{"compound": "the reaction CH3CH2I* → C2H5* + I* on Mo(110) precovered with 4.5 N(CH3)2 per nm²", "system": "1.12 nm² cell", "method": "RPBE//rev-vdW-DF2", "remark": "the layer rearranges into a higher form than its reference, and a lower one may exist; the barrier may be too low, as DFT didn't follow the whole path", "ETS − E(separately adsorbed products) [eV]": 0.79}
{"compound": "the reaction SiH2SiH2* → 2 SiH2* on Si-terminated Mo3Si(110) precovered with 5.9 O per nm²", "system": "1.35 nm² cell", "method": "r2SCAN+rVV10//rev-vdW-DF2", "remark": "the same calculation in rev-vdW-DF2 missed its lab check on clean surfaces' barriers; the layer rearranges into a higher form than its reference, and a lower one may exist; the saddle has no imaginary mode on a rigid slab", "ETS − E(separately adsorbed products) [eV]": 0.68}
{"compound": "splitting of chemisorbed HF into fluorine and hydrogen adatoms on Ru(0001) pre-covered by fluorine at 11.8 atoms/nm²", "system": "supercell area of 1.02 nm²", "method": "r2SCAN+rVV10//rev-vdW-DF2", "remark": "the same calculation in rev-vdW-DF2 missed its lab check on clean surfaces' barriers", "ETS − E(separately adsorbed products) [eV]": 0.45, "apparent activation energy relative to the gas-phase reactant [eV]": 1.10}